Task: estimate the PBEsol ΔSCF on r2SCAN+rVV10 geometries result for an O atom (bonded to C, and to Zn of the surface) of intact adsorbed HCOOH on pristine wurtzite ZnO(10-10) (coverage 0.75 per nm²) (remark: not checked against measurements; at best metastable, as a reacted form is lower).
Answer: core-level O 1s binding-energy shift (relative to O bonded to C in gaseous HCOOH) -2.77 eV

Task: estimate the optB88-vdW//rev-vdW-DF2 result for the reaction Ir(cod)(Cp)* → Ir(cyclo[CCH2CH2CHCHCH2CH2CH])(Cp)* + H* on Ir(211) precovered with 7.7 NH per nm² (1.82 nm² cell, cod: 1,5-cyclooctadiene) (remark: the same calculation in rev-vdW-DF2 missed its lab check on clean surfaces' barriers; any barrier to entering the layer is left out).
Answer: energy of the transition state relative to the gas-phase reactant -0.12 eV

Q: What does r2SCAN ΔSCF on r2SCAN+rVV10 geometries give for a W atom (in F5W; bonded to 5 F, and to As of the surface) of the adsorbed product of the step WF6 → WF5* + F* on clean InAs(110) surface (coverage 0.64 per nm²) (remark: not checked against measurements; the product may have lower forms; less sure for a transition metal in a compound)?
A: The initial-state part of the W 4f7/2 shift (relative to W bonded to 6 F in gaseous WF6) is -1.66 eV.

Q: What does r2SCAN ΔSCF on r2SCAN+rVV10 geometries give for an Al atom (in C2H5Al; bonded to C, and to 3 Pt of the surface) of reacted AlEt3 (split into C2H5Al (on Pt) and 2 × C2H5 (on Pt)) on pristine Pt(111) (coverage 0.94 per nm²) (remark: not checked against measurements; other products may be lower)?
A: The core-level Al 2p3/2 binding-energy shift (relative to Al bonded to 3 C in gaseous AlEt3, after adding the adsorbate-free surface's work function) is -0.84 eV, the initial-state part of the Al 2p3/2 shift (relative to Al bonded to 3 C in gaseous AlEt3, after adding the adsorbate-free surface's work function) is 2.16 eV and the final-state (screening) part of the Al 2p3/2 shift (relative to Al bonded to 3 C in gaseous AlEt3, after adding the adsorbate-free surface's work function) is -3.00 eV.

Q: What does ωB97X-D3(BJ) give for gaseous W(PH2)F5?
A: The dipole moment is 1.79 D.

Task: estimate the HSE06 result for a missing Si atom close to the SiO2/Si(111) heterointerface (4.7 Å into the Si from interface 2, at a site bonded to 4 Si) (remark: one site in one model).
Answer: net spin moment (charge state 0) 0.00 μB and shortest distance across the vacancy, Si-Si (charge state 0) 2.67 Å

Task: estimate the HISS result for an O vacancy with added Cl near the interface of amorphous HfO2 on amorphous SiO2 (1.2 Å into the amorphous HfO2 from interface 1) (remark: one site in one model; the glass itself may hold the carrier; includes a wider rearrangement of the stack; the same calculation in HSE06 missed its lab check).
Answer: transition level above valence band of amorphous HfO2 (+1/-1) 5.51 eV

Q: What does r2SCAN on r2SCAN+rVV10 geometries give for a surface Cu atom (bonded to 9 Cu, and to P of the adsorbate; 0.1 Å above the adsorbate-free surface's top heavy atom) beside intact adsorbed PF3 on pristine Cu(111) (coverage 1.14 per nm²)?
A: The Bader charge of Cu (ground state) is -0.01 e and the Bader charge of Cu (with the core hole, counting its charge) is 0.47 e.

Task: estimate the RPBE result for GB diffusion of Zr in the Σ5 (210)[001] symmetric tilt GB of fcc Al (remark: the same calculation in r2SCAN missed its lab check).
Answer: segregation energy from its most stable site in bulk Al (negative if bound) -0.33 eV

Task: estimate the r2SCAN on r2SCAN+rVV10 geometries result for a C atom (in C4H12NSi; bonded to 3 H and N; one of 2 alike) of reacted SiMe3(NMe2) (split into C4H12NSi (on Al and O) and CH3 (on Al)) on bare a-Al2O3 (coverage 0.90 per nm²) (remark: one small patch, and a learned potential made the glass; other products may be lower).
Answer: Bader charge of C (ground state) 0.28 e, Bader charge of C (with the core hole, counting its charge) -0.78 e, adsorbate's gain of Bader electrons with the core hole (which overstates the charge transfer) 0.10 and range of the initial-state C 1s shifts over the like atoms (highest less lowest) 0.08 eV

Q: What does rev-vdW-DF2 give for CoH(PF3)4 adsorbed on the mixed cobalt/silicon-terminated (100) face of CoSi already covered with 2.6 PF3 species per square nanometer (1.56 nm² cell) (remark: this method missed its lab check on clean surfaces)?
A: The adsorption energy (negative if bound) is -0.78 eV and the change in adsorption energy from the clean surface (positive if weaker) is -0.07 eV.

Q: What does PBEsol give for a 3-atom Zn cluster on bare C54-TiSi2(001) (lowest form found, including any reaction with the surface) (remark: the same calculation in r2SCAN+rVV10 missed its lab check; may include a change of the surface itself; it reacts with the surface, and a lower structure may well be missing; the thin slab distorts; the surface is metastable, as it has a lower form)?
A: The binding energy per atom against isolated adatoms (positive if bound) is -0.15 eV.

Q: What does HISS give for the V_O–H complex, with one H inside the vacancy, in a-InGaSnZnO (In:Ga:Sn:Zn = 2:1:1:2) (remark: a learned potential made the glass; not checked against measurements; in r2SCAN it would probably ionise first at some sites)?
A: The standard deviation over sites of the lowest single-hop barrier (charge +1, from H on metal to a hydroxyl) is 0.35 eV.

Task: estimate the RPBE//rev-vdW-DF2 result for dissociation of adsorbed SiH2Cl2 into SiHCl2* and H* on Si-terminated Mo3Si(110) bearing 3.0 CO per nm² (1.35 nm² cell).
Answer: reverse activation barrier from the separately adsorbed products 0.00 eV, energy of the transition state relative to the gas-phase reactant -0.45 eV and energy of the transition state less that on the clean surface, both relative to the gas 0.17 eV

Task: estimate the LAK on r2SCAN geometries result for a Zn atom (bonded to 4 O; 3.70 Å from the defect) at interstitial H (charge -1; as a hydroxyl; nearest metals Zn at 2.6 Å, In at 2.9 Å, In at 2.9 Å, Ga at 3.0 Å and In at 3.1 Å) in amorphous oxide with a metal composition of In:Ga:Zn = 3:1:1 (remark: such values missed their lab check; a learned potential made the glass; it may ionize in a larger cell; metals trap two of the electrons, and in HSE06 such forms are almost never as stable as charge +1).
Answer: quadrupole coupling C_Q of ⁶⁷Zn 26.7 MHz

Q: What does PW6B95-D3(BJ)//ωB97X-D3(BJ) give for the reactant complex of the gas-phase abstraction Mo(PhMe)2 + CH3 → Mo(cyclo[C(CH2)CHCHCHCHCH])(PhMe) + CH4 (doublet) (remark: not checked against measurements)?
A: The enthalpy at 298 K relative to the separated reactants is -6.7 kJ/mol.

Task: estimate the LDA on PBEsol geometries result for randomly distributed Si_Co substitutional defects in dicobalt silicide (Pnma, #62) (12.0 per 100 lattice sites, or 18% of the Co sites, begun with parallel moments) (remark: any ferromagnetism of this host is weak, and may not be real; a cell changed shape, which a film might not allow).
Answer: mean size of an atom's magnetic moment 0.00 μB and largest size of an atom's magnetic moment 0.06 μB

Task: estimate the ωB97X-D3(BJ) result for gaseous Ru(NH2)(hfac)(CO)2 (name: amidodicarbonyl(hexafluoroacetylacetonato)ruthenium).
Answer: Hirshfeld charge on the Ru atom 0.45 e, Hirshfeld charge on the amido ligand -0.13 e, Hirshfeld charge on the hexafluoroacetylacetonato ligand -0.32 e, least positive Hirshfeld charge on one carbonyl ligand -0.01 e and most positive Hirshfeld charge on one carbonyl ligand 0.02 e

Task: estimate the HSE06 result for a Cl–Al defect pair (ClC–AlSi) in 4H-silicon carbide (P63mc, #186) (4H polytype, charge -1, spin 1/2, on the hexagonal site of C and the quasi-cubic site of Si, about C1 symmetry, nucleus: Al with 3 C at 1.92 to 1.93 Å and 1 Cl at 2.25 Å, part of the defect, 3.8 Å from the atom with the most spin) (remark: the isotropic part lacks core polarization).
Answer: isotropic ²⁷Al hyperfine coupling a 0.24 MHz and axial ²⁷Al hyperfine coupling b (A∥ = a + 2b) 0.16 MHz

Task: estimate the r2SCAN result for P42/nmc tetragonal ZrO2:(Y,Cl), Y on 6.25% of cation sites, Cl on 3.12% of anion sites (stress-free, one quasi-random Zr30Y2O62Cl2 cell) (remark: not checked against measurements; the tetragonal cell is distorted, and is tetragonal only on average).
Answer: mean optical permittivity 4.98

Q: What does PBEsol on rescaled r2SCAN geometries give for a self-supporting film (orientation (111), thickness 1.53 nm) of Al2Sc (Fd-3m, #227) (13 atomic layers, both faces Al-terminated and cut 1.64 Å above the next Sc layer) (remark: this method missed its lab check on elements' work functions)?
A: The work function is 4.34 eV.

Task: estimate the r2SCAN+rVV10//rev-vdW-DF2 result for the reaction Cu(P(CH3)3)(Cp)* → Cu(cyclo[CCHCHCHCH])(P(CH3)3)* + H* on Al-terminated θ-CuAl2(001) precovered with 6.0 C2H5 per nm² (1.83 nm² cell) (remark: the same calculation in rev-vdW-DF2 missed its lab check on clean surfaces' barriers; the barrier may be too high, as the path starts above the reactants' lowest state; the surface itself rearranges; the layer rearranges into a higher form than its reference, and a lower one may exist; the search may have missed a lower arrangement of the layer; it binds differently on the clean surface).
Answer: energy of the transition state less that on the clean surface, both relative to the gas 2.89 eV

Task: estimate the PBEsol result for the band of the antisymmetric W-F stretch of F bonded to W (one mode per cell) at the reacting site after the step WF5* → WF4* + F* (earlier: WF6 dissociates at its bond to F) on bare Ru(0001) surface (1.0 nm² cell) (remark: such values missed their lab check in r2SCAN+rVV10; the product may have lower forms).
Answer: harmonic wavenumber 663 cm-1

Q: What does PBEsol give for atomic nitrogen adsorbed on the (111) surface of rhodium (Fm-3m, #225) (unreconstructed, with the B step (close-packed, with a triangular microfacet), on the vicinal (332) surface with terraces 12.3 Å wide, one N per 8.0 Å of step, with N at the step, bonded to 1 Rh of the step's edge, 1 Rh of the terrace and 2 Rh of the step's foot) (remark: not checked against measurements)?
A: The energy relative to its best terrace site is 0.21 eV.